At the Boltzmann equation in r2SCAN, with Hg's mass set to 24.3 level, ordered Mg₀.₅Hg₀.₅SiAs₂ [I4̄] (temperature: 300, grain: 50, mass of: Hg, mass: 24.3) shows a mean lattice thermal conductivity in grains of 50 nm at 300 K by the Boltzmann equation in r2SCAN, with one element's mass changed of 3.56 W/(m K).
At the Boltzmann equation in r2SCAN+rVV10, with Cd's mass set to 65.4 level, Mg2HgCdSe4 [I-42m] (temperature: 300, grain: 50, mass of: Cd, mass: 65.4) shows a mean lattice thermal conductivity in grains of 50 nm at 300 K by the Boltzmann equation in r2SCAN, with one element's mass changed of 1.10 W/(m K).